Computed values

Y2NiN2 (I4/mmm), (001) surface, 11.9 Å film | MACE-MPA-0 (machine-learned potential) | surface energy: 1.21 J/m²
Cs$_{2}$AgCuO$_{4}$(010) slab (#38), 7.8 Å film | hybrid DFT (HSE06) | surface energy: 0.18 J/m²
Co$_{2}$Pt$_{2}$Ni$_{7}$(110) slab (#12), 9.7 Å film | EAM (force field) | surface energy: 2.53 J/m²
CoAu$_{2}$Zn$_{5}$(100) slab (#139), 5.9 Å film | r2SCAN+rVV10 (remark: doubtful: it includes the strain energy of another functional's geometry) | surface energy: 1.49 J/m²
Zr$_{5}$NO$_{2}$(110) slab (#15), 9.8 Å film | DFT-PBEsol | surface energy: 1.82 J/m²
PdAg(11$\bar{2}$0) slab (#187), 4.2 Å film | EAM (force field) | surface energy: 1.43 J/m²
MgHf$_{5}$Ir$_{6}$(001) slab (#71), 19.6 Å film | DFT-PBEsol | surface energy: 2.20 J/m²
Sr$_{2}$V$_{2}$O$_{7}$(110) slab (#12), 5.9 Å film | hybrid DFT (HSE06) | surface energy: 0.55 J/m²
MnFe$_{3}$Ni$_{2}$(110) slab (#99), 8.0 Å film | HSE12s (remark: doubtful: it includes the strain energy of another functional's geometry) | surface energy: 1.55 J/m²
AlB2-type ThSi$_{2}$(10$\bar{1}$1) slab, 10.7 Å film | hybrid DFT (HSE06) (remark: doubtful: it includes the strain energy of another functional's geometry) | surface energy: 0.95 J/m²
YSc$_{4}$(110) slab (#139), 4.7 Å film | rMS-RPBEl (remark: doubtful: it includes the strain energy of another functional's geometry) | surface energy: 1.03 J/m²
BaAl$_{2}$S$_{4}$(100) slab (#97), 15.3 Å film | DFT (r2SCAN) | surface energy: 0.27 J/m²
Ba3Ag2Sn2 (C2/m), (010) surface, 9.9 Å film | MACE-MPA-0 (machine-learned potential) | surface energy: 0.50 J/m²
Mn2Fe5Co (I4mm), (100) surface, 7.9 Å film | hybrid DFT (HSE06) (remark: doubtful: it includes the strain energy of another functional's geometry) | surface energy: 1.73 J/m²
CrRh$_{5}$(010) slab (#65), 22.4 Å film | DFT (r2SCAN) | surface energy: 2.45 J/m²
TaWN$_{2}$(010) slab (#36), 8.7 Å film | DFT-PBEsol | surface energy: 2.52 J/m²
W2TiVO8 (Imm2), (010) surface, 10.1 Å film | DFT-PBEsol (remark: doubtful) | surface energy: 1.01 J/m²
Ba$_{4}$ZnO(001) slab (#63), 10.7 Å film | MS-PBEl (remark: doubtful: it includes the strain energy of another functional's geometry) | surface energy: 0.33 J/m²
TiCo$_{2}$Al$_{2}$(110) slab (#107), 11.9 Å film | hybrid DFT (HSE06) (remark: doubtful: it includes the strain energy of another functional's geometry) | surface energy: 2.20 J/m²
Ca$_{2}$Sc$_{2}$Sb$_{2}$P(100) slab (#139), 9.7 Å film | MACE-MPA-0 (machine-learned potential) | surface energy: 0.65 J/m²
FrKI$_{2}$(11$\bar{2}$0) slab (#166), 13.0 Å film | DFT (r2SCAN) | surface energy: 0.17 J/m²
Sr$_{2}$NiH$_{5}$(100) slab (#107), 7.8 Å film | DFT (r2SCAN) | surface energy: 0.77 J/m²
ScNbRuRh(110) slab (#216), 6.7 Å film | r2SCAN+D3(BJ)-ATM | surface energy: 2.11 J/m²
YNiSiN(100) slab (#129), 5.4 Å film | DFT (r2SCAN) | surface energy: 1.86 J/m²
AuAg$_{6}$Zn$_{2}$(110) slab (#12), 11.4 Å film | vdW-DF2 (remark: doubtful: it includes the strain energy of another functional's geometry) | surface energy: 0.55 J/m²
HfTi$_{2}$Al$_{4}$(101) slab (#139), 4.1 Å film | PET-OMAD-S (machine-learned potential) | surface energy: 1.79 J/m²
NbPdSi(10$\bar{1}$0) slab (#189), 3.7 Å film | DFT-PBEsol | surface energy: 2.33 J/m²
PdAuSnBi(11$\bar{2}$0) slab (#156), 6.4 Å film | DFT-PBEsol | surface energy: 0.83 J/m²
TiNb$_{2}$As(110) slab (#82), 14.4 Å film | hybrid DFT (HSE06) (remark: doubtful: it includes the strain energy of another functional's geometry) | surface energy: 1.77 J/m²
Ge$_{3}$Se$_{2}$Te(010) slab (#11), 4.0 Å film | DFT-PBEsol | surface energy: 0.22 J/m²
NiCu(001) slab (#141), 5.2 Å film | DFT (r2SCAN) | surface energy: 2.12 J/m²
Ca$_{2}$Rh$_{6}$B(111) slab (#225), 4.7 Å film | DFT (LDA) (remark: doubtful: it includes the strain energy of another functional's geometry) | surface energy: 1.78 J/m²